Simulation summary

clean (010) face of orthorhombic NiSi (Pnma, shortest axis b), surface Ni atom (bonded to 4 Si, and to O of the adsorbate; 0.1 Å above the adsorbate-free surface's top heavy atom) beside intact adsorbed HCOOH, surface coverage 0.89 nm⁻² | PBEsol ΔSCF on r²SCAN+rVV10 geometries (remark: its lab check passed, but had no case like this; the thin slab distorts; the surface is metastable, as it has a lower form) | XPS chemical shift of Ni 2p3/2 from the substrate component -0.95 eV